Calculated properties

DFT-r2SCAN predicts that an O atom (bonded to 1 Ga and 3 Zn; 3.16 Å from the defect) at interstitial H (charge -1; as a hydroxyl; nearest metals Zn at 2.4 Å, Zn at 2.5 Å, In at 2.7 Å, In at 2.8 Å and Ga at 3.2 Å) in amorphous InGaZnO4 (cooled at 270 K/ps) (remark: such values missed their lab check; a learned potential made the glass; metals trap two of the electrons, and in HSE06 such forms are almost never as stable as charge +1) has a ¹⁷O quadrupole coupling constant (C_Q) of 1.84 MHz and a η<sub>Q</sub> of 0.85.